At the r2SCAN+D3(BJ) level, AgInP$_2$Se$_6$ [No. 163] shows a computed E$_g$ (direct) of 1.083 eV. At the HSE06 level, a (11$\bar{2}$0) slab of barium tin telluride (BaSn$_2$Te$_3$) [No. 164] (slab thickness = 9.2 Å) shows a computed E$_g$ (direct) of 1.784 eV.